Simulation summary

With r2SCAN, we obtain for TmCu2Ge2 in #139 (wavelength: 710, thickness: 10) a minimum plasma frequency over polarization directions of 4.27 eV, a plasma frequency anisotropy ω<sub>p</sub>,mid/ω<sub>p</sub>,max along the principal axes of 1, a 710 nm reflectivity of 58 %, a plasmonic quality factor −ε<sub>1</sub>/ε<sub>2</sub> at 710 nm of 0.23, a perceptual lightness L* of 75 and a redness (a*) of 4. With HSE06, we obtain for PbTi<sub>2</sub>O<sub>6</sub> in C2/m a lattice thermal conductivity κ<sub>a</sub> at room temperature (Boltzmann transport, HSE06 hybrid functional) of 4.68 W/(m K), a phononic thermal conductivity κ<sub>ph</sub> parallel to the crystallographic b axis at room temperature from the BTE at the HSE06 level of 6.79 W/(m K), a c-axis lattice thermal conductivity at room temperature from the Boltzmann transport equation with HSE06 of 4.89 W/(m K), a Λ<sub>50</sub> at room temperature (phonon BTE, HSE06) of 17.4 nm, a directionally averaged lattice thermal conductivity κ<sub>L</sub> of the isotopically pure crystal at room temperature from the HSE06 phonon BTE of 5.42 W/(m K) and a fraction of the scattering of heat-carrying phonons arising from four-phonon (4ph) processes in an HSE06 Boltzmann transport calculation at room temperature of 6.7 %. With r²SCAN, harmonic, we obtain for LaAuTl<sub>2</sub> in I4/mmm a lowest Γ-point optical phonon frequency (r2SCAN, negative if imaginary) of 34 1/cm, an ω<sub>max</sub>(Γ) (r2SCAN, no LO-TO splitting) of 114 1/cm, a lowest phonon frequency at cell-doubling wave vectors from r2SCAN (negative values denote imaginary modes) of 11 1/cm, a r²SCAN minimum phonon frequency (negative if imaginary, otherwise set to 0) of 0 1/cm, an upper limit of the r2SCAN phonon spectrum of 118 1/cm and an avg. phonon freq. (DFT, r2SCAN) of 65 1/cm. Calculations on Sc<sub>3</sub>MgAu<sub>4</sub>(10-10) in R-3m with r2SCAN yield a specific surface energy of 1.30 J/m^2. With r2SCAN, we obtain for the (110) surface of CaFe2O4 in Cmcm a specific surface energy of 0.90 J/m^2. With r2SCAN, we obtain for MgZrNb<sub>2</sub>O<sub>8</sub>(110) in P2 a specific surface energy of 1.37 J/m^2. Calculations on ScSeS in P-1 with r²SCAN+rVV10 yield a maximum M<sub>2</sub> (longitudinal acoustic mode) of 3308.35 10⁻¹⁵ s³/kg, a highest value of the Brillouin figure n⁷p²/(ρv) of 70606.4 10⁻⁹ m² s/kg, a pressure coefficient of the mean refractive index of 78.36 10⁻³ per GPa and a largest stress-optical coefficient of 227 per TPa. With r²SCAN0, we obtain for Ruddlesden-Popper Ba<sub>2</sub>SnO<sub>4</sub> in I4/mmm a theoretical direct gap E<sub>g</sub>^dir of 6.15 eV, a volumetric mass density of 6.72 g/cm³ and an energy relative to competing phases of -29 meV per atom. When Ba2SnO4 (I4/mmm) is measured, the density is 6.4 g/cm³ (nanostructure, experimental, nanocrystalline powder, hydrostatic in toluene). With strained cells' stresses (r²SCAN), we obtain for Ga2MoO6 in P42/mnm (temperature: 900, bands: hse06, carriers: holes, doping: 19) a longitudinal modulus M passed to AMSET of 358 GPa. Calculations on La<sub>2</sub>SnTe in I4<sub>1</sub>/amd (temperature: 300) with r2SCAN yield a proportion of the scattering of heat-conducting phonons due to four-phonon processes at room temperature with the r²SCAN meta-GGA of 16.83 % and a phonon mean free path at which the normalized cumulative κ<sub>L</sub> reaches 0.5 (BTE with r2SCAN, T = 300 K) of 54.1 nm. Calculations on Zr5Ge2Sb2 in P21/c (no spin) with r²SCAN+rVV10 yield an enthalpy of formation of -0.92 eV per atom. With DD-r²SCANH with spin-orbit coupling, we obtain for BiZrO<sub>4</sub> in P-1 an excess of the smallest direct bandgap over the fundamental bandgap at the DD-r2SCANH level of 0.00 eV. With r2SCAN, we obtain for Sm<sub>3</sub>AlO<sub>6</sub> in Cmc2<sub>1</sub> a modulus of rigidity (G) of 64 GPa and an E-modulus of 168 GPa. With r2SCAN, we obtain for Sr<sub>2</sub>Ag<sub>2</sub>ZrS<sub>5</sub> in C2/m a magnetic moment per atom of 0.00 μ_B/atom. Calculations on DyAlO3 in Pnma with BSE on r²SCAN yield an O K-edge linear dichroism of 1.35 Mb and a BSE core-exciton binding energy of the first O K-edge peak of 0.6 eV. Calculations on PrGeO in R-3m with r²SCAN+rVV10 yield a bulk modulus of 95 GPa.